First-principles data

Compound; Space group; Method; ΔHf [eV per atom]
Yb3SiO; #62; DFT (r2SCAN); -1.64
HoRu2P2; #139; DFT (r2SCAN); -1.14
C6H10ClNO; C2/c; r²SCAN+rVV10; -0.28
Cs2AuBr5; I4mm; r²SCAN+rVV10; -1.16
La2Pd3Ge4Si; P-4m2; DFT (r2SCAN); -0.76
PdSnS; #198; DFT (r2SCAN); -0.54
Cs2CmNb2O7; Cmcm; DFT (r2SCAN); -2.81
Li4AlRhO6; C2; DFT (r2SCAN); -2.05